Simulation summary

Rb2NaTa3O9 [P-3m1, #164]
functional: DFT (PBEsol)
modulus of rigidity (Hill average): 125.8 GPa
Hill-averaged Young's modulus: 312.7 GPa
C11: 364.9 GPa
C12: 109.2 GPa
C13: 135.5 GPa

Co6NiTa2Si2 [P3m1, #156]
functional: SevenNet-l3i5 (machine-learned potential)
modulus of rigidity (Hill average): 42.56 GPa
Hill-averaged Young's modulus: 119.8 GPa
C11: 307.8 GPa
C12: 231.8 GPa
C13: 133.9 GPa
C33: 336.9 GPa

InPS2Se2 [P1, #1]
functional: DFT (PBEsol)
modulus of rigidity (Hill average): 11.69 GPa
Hill-averaged Young's modulus: 29.41 GPa
VRH Poisson's ratio: 0.258
speed of sound (longitudinal, polycrystalline): 3.003 km/s
transverse acoustic velocity v_T in polycrystalline form: 1.715 km/s

Ti4Ru [R-3m, #166]
functional: SevenNet-0 (machine-learned potential)
modulus of rigidity (Hill average): 21.65 GPa
Hill-averaged Young's modulus: 61.89 GPa
C11: 177.1 GPa
C12: 135.7 GPa
C13: 123.4 GPa
C33: 189.2 GPa

Mn3Nb2Ru3 [Cmmm, #65]
functional: PET-OMat-S (machine-learned potential)
modulus of rigidity (Hill average): 93.89 GPa
Hill-averaged Young's modulus: 244.5 GPa
VRH Poisson's ratio: 0.302
speed of sound (longitudinal, polycrystalline): 5.951 km/s
transverse acoustic velocity v_T in polycrystalline form: 3.169 km/s
Θ_D (elastic): 432.1 K

TiTaWCo [F-43m, #216]
functional: MACE-MPA-0 (machine-learned potential)
modulus of rigidity (Hill average): 77.28 GPa
Hill-averaged Young's modulus: 207.1 GPa
C11: 341.6 GPa
C12: 152.7 GPa
C44: 67.55 GPa
VRH Poisson's ratio: 0.340

USb (uranium monoantimonide) [P63/mmc, #194], atoms initially in the NiAs-type arrangement
functional: PET-OMat-S (machine-learned potential)
modulus of rigidity (Hill average): 25.78 GPa
Hill-averaged Young's modulus: 67.78 GPa
E − E_rocksalt: 93.45 meV per atom
VRH Poisson's ratio: 0.315
speed of sound (longitudinal, polycrystalline): 3.078 km/s
transverse acoustic velocity v_T in polycrystalline form: 1.600 km/s

IrPt [I41/amd, #141]
functional: PET-OMAD-S (machine-learned potential)
modulus of rigidity (Hill average): 146.4 GPa
Hill-averaged Young's modulus: 377.0 GPa
C11: 461.3 GPa
C12: 218.6 GPa
C13: 208.6 GPa
C33: 468.0 GPa

SrLaZn2Si2 [Pmma]
functional: SevenNet-l3i5 (machine-learned potential)
modulus of rigidity (Hill average): 27.17 GPa
Hill-averaged Young's modulus: 70.67 GPa
VRH Poisson's ratio: 0.301
speed of sound (longitudinal, polycrystalline): 4.394 km/s
transverse acoustic velocity v_T in polycrystalline form: 2.346 km/s
Θ_D (elastic): 273.6 K

GdAgOTe [P4/nmm, #129]
functional: r2SCAN meta-GGA
modulus of rigidity (Hill average): 36.85 GPa
Hill-averaged Young's modulus: 94.96 GPa
C11: 144.2 GPa
C12: 52.39 GPa
C13: 47.27 GPa
C33: 102.1 GPa

cubic BaNbO3
functional: PET-MAD-S 1.6 (machine-learned potential)
modulus of rigidity (Hill average): 94.20 GPa
Hill-averaged Young's modulus: 238.4 GPa
C11: 324.7 GPa
C12: 91.96 GPa
C44: 81.75 GPa
VRH Poisson's ratio: 0.266

AgAuZnSiTe4 [I-4, #82]
functional: AM05
modulus of rigidity (Hill average): 16.30 GPa
Hill-averaged Young's modulus: 44.22 GPa
C11: 62.47 GPa
C12: 41.43 GPa
C13: 46.40 GPa
C33: 70.80 GPa